LiSrMgAu2 in I-4m2 was studied in r2SCAN, where its imaginary part of the dielectric constant due to interband transitions at 3 eV equals 4.0 and its imaginary part of the dielectric constant due to interband transitions at 5 eV equals 3.6. IrRhLa2 in Amm2, orthorhombic was studied in r2SCAN, where its imaginary part of the dielectric constant due to interband transitions at 3 eV equals 18 and its imaginary part of the dielectric constant due to interband transitions at 5 eV equals 8.8. Within r2SCAN, Sn2Au7Rb4 in R-3m, rhombohedral is found to have an imaginary part of the dielectric constant due to interband transitions at 3 eV of 8.0 and an imaginary part of the dielectric constant due to interband transitions at 5 eV of 3.6. Sc2Zn2In in P4/mbm was studied in r2SCAN, where its imaginary part of the dielectric constant due to interband transitions at 0.5 eV equals 53, its imaginary part of the dielectric constant due to interband transitions at 0.75 eV equals 30, its imaginary part of the dielectric constant due to interband transitions at 1 eV equals 29, its imaginary part of the dielectric constant due to interband transitions at 1.25 eV equals 26, its imaginary part of the dielectric constant due to interband transitions at 1.5 eV equals 24 and its imaginary part of the dielectric constant due to interband transitions at 2 eV equals 19. GaAu5Cu2 in I4/mmm, tetragonal was studied in r2SCAN, where its imaginary part of the dielectric constant due to interband transitions at 3 eV equals 8.0 and its imaginary part of the dielectric constant due to interband transitions at 5 eV equals 5.4. Within r2SCAN, Pd2Zn3In in P6/mmm is found to have an imaginary part of the dielectric constant due to interband transitions at 0.5 eV of 71, an imaginary part of the dielectric constant due to interband transitions at 0.75 eV of 27, an imaginary part of the dielectric constant due to interband transitions at 1 eV of 14, an imaginary part of the dielectric constant due to interband transitions at 1.25 eV of 9.4, an imaginary part of the dielectric constant due to interband transitions at 1.5 eV of 8.5 and an imaginary part of the dielectric constant due to interband transitions at 2 eV of 9.4. Within r2SCAN, LaPd4GaAl2 in R-3m is found to have an imaginary part of the dielectric constant due to interband transitions at 0.5 eV of 105, an imaginary part of the dielectric constant due to interband transitions at 0.75 eV of 47, an imaginary part of the dielectric constant due to interband transitions at 1 eV of 31, an imaginary part of the dielectric constant due to interband transitions at 1.25 eV of 26, an imaginary part of the dielectric constant due to interband transitions at 1.5 eV of 17 and an imaginary part of the dielectric constant due to interband transitions at 2 eV of 8.7. Within r2SCAN, Au2Pd7Sr3 in R-3m, rhombohedral is found to have an imaginary part of the dielectric constant due to interband transitions at 3 eV of 10 and an imaginary part of the dielectric constant due to interband transitions at 5 eV of 5.2. AgNi2Sc2 in P4/mbm, tetragonal was studied in r2SCAN, where its imaginary part of the dielectric constant due to interband transitions at 0.5 eV equals 73, its imaginary part of the dielectric constant due to interband transitions at 0.75 eV equals 48, its imaginary part of the dielectric constant due to interband transitions at 1 eV equals 39, its imaginary part of the dielectric constant due to interband transitions at 1.25 eV equals 29, its imaginary part of the dielectric constant due to interband transitions at 1.5 eV equals 20 and its imaginary part of the dielectric constant due to interband transitions at 2 eV equals 16. Within r2SCAN, Pt2SrBa in Amm2, orthorhombic is found to have an imaginary part of the dielectric constant due to interband transitions at 0.5 eV of 29, an imaginary part of the dielectric constant due to interband transitions at 0.75 eV of 18, an imaginary part of the dielectric constant due to interband transitions at 1 eV of 16, an imaginary part of the dielectric constant due to interband transitions at 1.25 eV of 18, an imaginary part of the dielectric constant due to interband transitions at 1.5 eV of 17 and an imaginary part of the dielectric constant due to interband transitions at 2 eV of 12. Within r2SCAN, Mg5Y in P-62m, hexagonal is found to have an imaginary part of the dielectric constant due to interband transitions at 3 eV of 7.6 and an imaginary part of the dielectric constant due to interband transitions at 5 eV of 1.9. Within r2SCAN, ZrPdCuAl in F-43m is found to have an imaginary part of the dielectric constant due to interband transitions at 0.5 eV of 5.7, an imaginary part of the dielectric constant due to interband transitions at 0.75 eV of 36, an imaginary part of the dielectric constant due to interband transitions at 1 eV of 36, an imaginary part of the dielectric constant due to interband transitions at 1.25 eV of 29, an imaginary part of the dielectric constant due to interband transitions at 1.5 eV of 24 and an imaginary part of the dielectric constant due to interband transitions at 2 eV of 12. Cu4Y3Si2 in C2/m, monoclinic was studied in r2SCAN, where its imaginary part of the dielectric constant due to interband transitions at 0.5 eV equals 34, its imaginary part of the dielectric constant due to interband transitions at 0.75 eV equals 36, its imaginary part of the dielectric constant due to interband transitions at 1 eV equals 47, its imaginary part of the dielectric constant due to interband transitions at 1.25 eV equals 42, its imaginary part of the dielectric constant due to interband transitions at 1.5 eV equals 27 and its imaginary part of the dielectric constant due to interband transitions at 2 eV equals 11. tetragonal CeC2 in I4/mmm was studied in r2SCAN, where its imaginary part of the dielectric constant due to interband transitions at 0.5 eV equals 55, its imaginary part of the dielectric constant due to interband transitions at 0.75 eV equals 62, its imaginary part of the dielectric constant due to interband transitions at 1 eV equals 34, its imaginary part of the dielectric constant due to interband transitions at 1.25 eV equals 23, its imaginary part of the dielectric constant due to interband transitions at 1.5 eV equals 11 and its imaginary part of the dielectric constant due to interband transitions at 2 eV equals 7.4. Within r2SCAN, AuPt2Hf2 in P4/mbm, tetragonal is found to have an imaginary part of the dielectric constant due to interband transitions at 3 eV of 13 and an imaginary part of the dielectric constant due to interband transitions at 5 eV of 10. Within r2SCAN, CaLaNi4Ge4 in P4/mmm is found to have an imaginary part of the dielectric constant due to interband transitions at 0.5 eV of 62, an imaginary part of the dielectric constant due to interband transitions at 0.75 eV of 32, an imaginary part of the dielectric constant due to interband transitions at 1 eV of 19, an imaginary part of the dielectric constant due to interband transitions at 1.25 eV of 13, an imaginary part of the dielectric constant due to interband transitions at 1.5 eV of 8.5 and an imaginary part of the dielectric constant due to interband transitions at 2 eV of 11. Sc5Al2As in I4/mcm was studied in r2SCAN, where its imaginary part of the dielectric constant due to interband transitions at 0.5 eV equals 44, its imaginary part of the dielectric constant due to interband transitions at 0.75 eV equals 33, its imaginary part of the dielectric constant due to interband transitions at 1 eV equals 32, its imaginary part of the dielectric constant due to interband transitions at 1.25 eV equals 33, its imaginary part of the dielectric constant due to interband transitions at 1.5 eV equals 29 and its imaginary part of the dielectric constant due to interband transitions at 2 eV equals 15. Within r2SCAN, Ga4Mn2Ti in I4/mmm, tetragonal is found to have an imaginary part of the dielectric constant due to interband transitions at 3 eV of 17 and an imaginary part of the dielectric constant due to interband transitions at 5 eV of 12. Within r2SCAN, Ca2Pd3As2 in C2/m is found to have an imaginary part of the dielectric constant due to interband transitions at 3 eV of 10 and an imaginary part of the dielectric constant due to interband transitions at 5 eV of 6.1. Within r2SCAN, Mg2La3Ge4 in C2/m, monoclinic is found to have an imaginary part of the dielectric constant due to interband transitions at 3 eV of 17 and an imaginary part of the dielectric constant due to interband transitions at 5 eV of 7.8. Within r2SCAN, AgAsSe2 in P4mm, tetragonal is found to have an imaginary part of the dielectric constant due to interband transitions at 0.5 eV of 20, an imaginary part of the dielectric constant due to interband transitions at 0.75 eV of 65, an imaginary part of the dielectric constant due to interband transitions at 1 eV of 66, an imaginary part of the dielectric constant due to interband transitions at 1.25 eV of 56, an imaginary part of the dielectric constant due to interband transitions at 1.5 eV of 32 and an imaginary part of the dielectric constant due to interband transitions at 2 eV of 12. Within r2SCAN, AgGa6Sn in P-1 is found to have an imaginary part of the dielectric constant due to interband transitions at 0.5 eV of 169, an imaginary part of the dielectric constant due to interband transitions at 0.75 eV of 80, an imaginary part of the dielectric constant due to interband transitions at 1 eV of 46, an imaginary part of the dielectric constant due to interband transitions at 1.25 eV of 38, an imaginary part of the dielectric constant due to interband transitions at 1.5 eV of 33 and an imaginary part of the dielectric constant due to interband transitions at 2 eV of 30. Pd2Ca2Sb in C2/c, monoclinic was studied in r2SCAN, where its imaginary part of the dielectric constant due to interband transitions at 3 eV equals 8.3 and its imaginary part of the dielectric constant due to interband transitions at 5 eV equals 5.8. PtPd3Ca2As4 in P-4m2, tetragonal was studied in r2SCAN, where its imaginary part of the dielectric constant due to interband transitions at 0.5 eV equals 65, its imaginary part of the dielectric constant due to interband transitions at 0.75 eV equals 55, its imaginary part of the dielectric constant due to interband transitions at 1 eV equals 34, its imaginary part of the dielectric constant due to interband transitions at 1.25 eV equals 30, its imaginary part of the dielectric constant due to interband transitions at 1.5 eV equals 22 and its imaginary part of the dielectric constant due to interband transitions at 2 eV equals 9.0. GaCoIr2 in Fm-3m, cubic was studied in r2SCAN, where its imaginary part of the dielectric constant due to interband transitions at 3 eV equals 21 and its imaginary part of the dielectric constant due to interband transitions at 5 eV equals 8.4. Within r²SCAN+rVV10, BiY2Sb in I4_1/amd, tetragonal is found to have an imaginary part of the dielectric constant due to interband transitions at 3 eV of 12 and an imaginary part of the dielectric constant due to interband transitions at 5 eV of 8.9. Within r2SCAN, Al4Pd3Ir in P4/mmm, tetragonal is found to have an imaginary part of the dielectric constant due to interband transitions at 0.5 eV of 56, an imaginary part of the dielectric constant due to interband transitions at 0.75 eV of 26, an imaginary part of the dielectric constant due to interband transitions at 1 eV of 15, an imaginary part of the dielectric constant due to interband transitions at 1.25 eV of 12, an imaginary part of the dielectric constant due to interband transitions at 1.5 eV of 8.2 and an imaginary part of the dielectric constant due to interband transitions at 2 eV of 5.9. Within r2SCAN, CePdSn in Pnma is found to have an imaginary part of the dielectric constant due to interband transitions at 0.5 eV of 37, an imaginary part of the dielectric constant due to interband transitions at 0.75 eV of 22, an imaginary part of the dielectric constant due to interband transitions at 1 eV of 27, an imaginary part of the dielectric constant due to interband transitions at 1.25 eV of 26, an imaginary part of the dielectric constant due to interband transitions at 1.5 eV of 19 and an imaginary part of the dielectric constant due to interband transitions at 2 eV of 17. Within r2SCAN, CuPdHf2 in P4/mmm, tetragonal is found to have an imaginary part of the dielectric constant due to interband transitions at 3 eV of 5.9 and an imaginary part of the dielectric constant due to interband transitions at 5 eV of 10. Within r2SCAN, NiPdPtAl in Pmmm is found to have an imaginary part of the dielectric constant due to interband transitions at 3 eV of 12 and an imaginary part of the dielectric constant due to interband transitions at 5 eV of 5.9. Zn3RhSr in P4/nmm, tetragonal was studied in r2SCAN, where its imaginary part of the dielectric constant due to interband transitions at 0.5 eV equals 17, its imaginary part of the dielectric constant due to interband transitions at 0.75 eV equals 9.9, its imaginary part of the dielectric constant due to interband transitions at 1 eV equals 14, its imaginary part of the dielectric constant due to interband transitions at 1.25 eV equals 24, its imaginary part of the dielectric constant due to interband transitions at 1.5 eV equals 23 and its imaginary part of the dielectric constant due to interband transitions at 2 eV equals 22. Within r2SCAN, PdO2 in P4_2/mnm, tetragonal is found to have an imaginary part of the dielectric constant due to interband transitions at 0.5 eV of 5.9, an imaginary part of the dielectric constant due to interband transitions at 0.75 eV of 2.5, an imaginary part of the dielectric constant due to interband transitions at 1 eV of 2.7, an imaginary part of the dielectric constant due to interband transitions at 1.25 eV of 5.1, an imaginary part of the dielectric constant due to interband transitions at 1.5 eV of 5.5 and an imaginary part of the dielectric constant due to interband transitions at 2 eV of 4.0.